First-principles data

At the PBEsol+DMFT level, TaNiGa (Cmcm) shows a largest lasting magnetic moment of any d shell in the paramagnetic regime of 0.039 μ_B, a maximum equal-time d-shell moment of 1.008 μ_B and an effective mass enhancement of 1.129.
According to rMS-RPBEl, La2Pt8P (No. 38) (+0.8% axial strain in the [100] direction) has a near-Fermi-level density of states (DOS, window half-width ≈ 0.4 eV) of 0.453 states/eV per atom.